Simulation summary

hydroxylated m-HfO2(001) slab with 7.6 bridge-bonded OH per nm² of surface, surface Hf atom (bonded to 7 O; 1.3 Å below the adsorbate-free surface's top heavy atom) beside reacted XeF2 (split into Xe (with no bond to the surface) and 2 × F (on Hf)), surface coverage 0.95 nm⁻² by PBEsol ΔSCF on r²SCAN+rVV10 geometries (remark: its lab check passed, but had no case like this; other products may be lower; less sure for a transition metal in a compound) => Hf 4f7/2 binding energy shift relative to the substrate peak 0.32 eV